When a (11-20)-oriented surface of rhombohedral AuAlS₂ [R-3m, No. 166] (12.3 Å thick film) is calculated with SCAN, the ionization energy is 6.20 eV.

We ran r2SCAN on a B substitutional on Si (BSi) (site 1 of 5) in trigonal ordered Sn₀.₁₈₇₅Si₀.₃₁₂₅Ge₀.₅ [P3m1, No. 156] (1/15 substitution) and found that its energy of substitution is 1.20 eV.

We ran PBEsol+D3(BJ) on a Sr substitutional on Ca (SrCa) in davemaoite (CaSiO₃) [Pm-3m, No. 221] (1/8 substitution) and found that its theoretical largest spacing between adjacent energy levels near the Fermi level is 4.017 eV and its theoretical electronic gap between occupied and empty levels is 4.017 eV.

We ran vdW-DF3-opt1 on the (100) surface of MgHfBi [P4/nmm] (10.8 Å film) and found that its DOS within ~0.2 eV of EF is 0.489 states/eV per atom.

We ran optB88-vdW on cubic Ta₁₂Sn₃Au [Fm-3, No. 202] and found that its theoretical band gap Eg is 0.00 eV.

When a (001)-oriented surface of monoclinic Ca₂Pd₂Au₃ [C2/m, No. 12] (6.4 Å thick film) is calculated with PBEsol, the work function is 4.52 eV.

We ran rev-vdW-DF2 on Ag2CrBr6 [R-3] and found that its DOS within ~0.2 eV of EF is 0.899 states/eV per atom, its spin polarization near the Fermi level is 42.38 % and its largest atomic spin magnetic moment is 2.813 μ_B.

When trigonal CoPdAu₂In [P3m1, No. 156] is calculated with r2SCAN+rVV10, the DOS within ~0.4 eV of EF is 0.462 states/eV per atom and the largest atomic spin magnetic moment is 2.141 μ_B.